First-principles data

KBe4AlAs2P2 (space group I-4m2), temperature: 300; Boltzmann equation in PET-MAD, on a structure that the potential relaxed and DFT didn't; ratio of coherences' conductivity κC to total lattice thermal conductivity at 300 K (Boltzmann equation, machine-learned force field) 4.94 %; Γ_4ph/Γ_total of heat-carrying modes (300 K, BTE, ML potential) 15.4 %; thermal-conductivity-weighted median phonon mean free path at 300 K from the BTE with a machine-learning interatomic potential 16.3 nm; a-axis lattice thermal conductivity at 300 K (BTE, machine-learned potential) 7.76 W/m·K; κL along b at 300 K (BTE, MLIP) 7.76 W/m·K; MLIP-based BTE lattice thermal conductivity along c at 300 K 1.57 W/m·K
CaLa2Si2S2 (space group R-3m), (10-14)-oriented surface; r2SCAN; WF 3.25 eV
Cs2BaPbV2O8 (space group P2_1); r2SCAN; atomic volume 19.2 Å3/atom
Ta2Co2InSb (space group P-4m2), temperature: 300; r2SCAN+rVV10; r2SCAN Boltzmann-transport lattice thermal conductivity κl along the best-conducting direction at 300 K 20.13 W/m·K; r2SCAN-BTE orientationally averaged lattice thermal conductivity at 300 K in the isotopically pure limit 19.78 W/m·K; four-phonon contribution to the total scattering rate of heat-carrying phonons at 300 K (BTE, r2SCAN) 3.2 %; r2SCAN BTE mean free path Λ50 at 50% thermal conductivity accumulation at 300 K 51.7 nm; r2SCAN phonon thermal conductivity in the a direction at 300 K from Boltzmann transport theory 20.13 W/m·K; lattice thermal conductivity along the b axis at 300 K (BTE, r2SCAN) 20.13 W/m·K
Rb6CaF8 (space group Fm-3m), (511) surface; r2SCAN; surface energy per unit area 0.32 J/m2
Er2O2Se (space group P-3m1); r2SCAN; shear elastic modulus 73 GPa; Young's modulus 184 GPa
YTcRu (space group Imma); r2SCAN; K0 175 GPa
Sr3MnV2O8 (space group Pmc21); r2SCAN (remark: the magnetic order is undecided); maximum local magnetic moment 3.44 Bohr magnetons; μ0M 0.30 T; abs(P(EF)) 63 %; energetic preference for ferromagnetism over the lowest-lying alternative ordering -29 meV per magnetic atom
V3SiC (space group Cmcm), spin-orbit: if heavy; anisotropic Eliashberg theory in r2SCAN; Tc (anisotropic Eliashberg, r2SCAN, any SOC correction included) 1.0 K
Cu6BeSe2 (space group P-4m2), spin-orbit: if heavy; r2SCAN; line resistivity at 8 nm linewidth and 300 K (square cross-section, r2SCAN with any spin-orbit coupling correction) 49.6 μΩ·cm
Na2MgGa3F12 (space group P-1); r2SCAN; enthalpy of formation -2.92 eV/atom
Ag7Mg3Co7Pt3Au6O26 (space group R3), temperature: 300, grain: 50; Boltzmann equation in PET-MAD, on a structure that the potential relaxed and DFT didn't; average κL at 300 K (MLIP, BTE) 10.78 W/m·K; maximum directional lattice thermal conductivity κ_lat at T = 300 K (BTE with MLIP force constants) 13.10 W/m·K; smallest eigenvalue of κ_lat (ML potential, phonon BTE, T = 300 K) 9.62 W/m·K; max/min LTC anisotropy at 300 K (MLIP-BTE) 1.36; mean lattice contribution to the thermal conductivity at 300 K with all elements monoisotopic (Boltzmann equation, machine-learnt potential) 10.91 W/m·K; average phonon linewidth-to-frequency ratio at 300 K from the Boltzmann transport equation with a machine-learned interatomic potential 0.60 %